According to GFN1-xTB (tight binding), ordered WS<sub>1.25</sub>Se<sub>0.75</sub> (Pm, monoclinic) (ordered, space group Pm, 54% unlike pairs) has a total energy minus that of the Pm configuration in which 25% of pairs are unlike of -3.135 meV/atom.